First-principles data

At the DFT (PBEsol) level, hexagonal VCrGaC [P63mc, No. 186] shows a ΔH_f of -0.40 eV/atom.

At the r2SCAN meta-GGA level, tetragonal Ti5GeSi2 [I4/mcm, No. 140] shows a ΔH_f of -0.75 eV/atom.